Calculated properties

PBE predicts that L12 Fe₃Ni has a total magnetic moment per atom of 2.07 μB/atom. PBEsol predicts that Co_Ag in AgIn₃ [P6₃/mmc, #194] (substituted fraction x = 1/6) has an energy of substitution of 0.94 eV.